MnFe₂Ni in P4/mmm, No. 123 by r2SCAN (remark: doubtful) → volume per atom 12 Å³ per atom
Cs₆BiSbS₆ in R3m, No. 160 by PET-OMAD-S (machine-learned potential) → volume per atom 36 Å³ per atom